OH-terminated amorphous SiO2 (4.1 OH nm⁻²), reaction C2H2N3* + H* → triazole at a full inhibitor layer of 1,2,4-triazole (bound by triazole + OH* → C2H2N3* + H2O; 3.4 per nm²), 1.45 nm² surface unit cell | r2SCAN+rVV10 (remark: one patch of a glass that a learned potential made; the slab has a lower form) | d_TS(H–N) of the bond formed in the reaction 1.06 Å | d_TS(O–Si) of the bond formed in the reaction 2.21 Å | d_TS(O–H) of the bond cleaved in the reaction 1.56 Å | d_TS(N–Si) of the bond cleaved in the reaction 1.84 Å | lower bound on the imaginary frequency of the transition state 173 cm^-1 | ΔZPE‡ -0.01 eV
hydroxylated m-HfO2(001) (7.6 bridging OH nm⁻²), reaction O-Hf(C5H5)(NMe2)2* + H2O → O-Hf(C5H5)(NMe2)(OH)* + HNMe2 (co-reactant's ligand exchange; following O-H* + HfCp(NMe2)3 → O-Hf(C5H5)(NMe2)2* + HNMe2; the grafted Hf is bonded to two O and one OH of the surface), surface cell area 1.06 nm² | r2SCAN+rVV10 | d(H–N) at the TS (bond formed) 2.05 Å | d(Hf–O) at the TS (bond formed) 2.32 Å | TS bond length of the O–H bond that is cleaved 0.97 Å | TS bond length of the shorter of the two Hf–N bonds that are cleaved 2.33 Å | R(Hf-N) in the transition-state geometry, longer of the two bonds broken 2.81 Å | lower bound on the imaginary frequency of the transition state 112 cm^-1
TiN(100) (clean surface), reaction HfCpCl3 → C5H4Cl3Hf* + H* (by C-H scission, with the H going to the surface's N; HfCpCl3 = trichloro(cyclopentadienyl)hafnium), 1.16 nm² surface unit cell | r2SCAN+rVV10 | d_TS(H–N) of the bond formed in the reaction 1.21 Å | d_TS(C–H) of the bond cleaved in the reaction 1.56 Å | lower bound on the imaginary frequency of the transition state 958 cm^-1
amorphous Si3N4 surface with 4.3 F atoms and 4.3 NH groups per nm², reaction aniline → NHPh* + H* (by N-H scission, opening one of the surface's Si-N bonds), 1.16 nm² surface unit cell | r2SCAN+rVV10 (remark: one patch of a glass that a learned potential made; the slab has a lower form) | d_TS(H–N) of the bond formed in the reaction 2.11 Å | d_TS(N–Si) of the bond formed in the reaction 1.94 Å | d_TS(N–H) of the bond cleaved in the reaction 1.02 Å | d_TS(N–Si) of the bond cleaved in the reaction 2.44 Å | lower bound on the imaginary frequency of the transition state 111 cm^-1 | zero-point correction to the TS energy referenced to the separated reactants 0.07 eV
AlN(10-10) surface terminated by one NH2 per top-layer Al and one H per top-layer N, reaction N-H* + Hf(NMe2)4 → N-Hf(NMe2)3* + HNMe2 (first ligand exchange), surface cell area 0.93 nm² | r2SCAN+rVV10 (remark: crowded by its periodic images) | d(H–N) at the TS (bond formed) 1.33 Å | d(Hf–N) at the TS (bond formed) 2.33 Å | TS bond length of the N–H bond that is cleaved 1.27 Å | TS bond length of the Hf–N bond that is cleaved 2.41 Å | lower bound on the imaginary frequency of the transition state 1118 cm^-1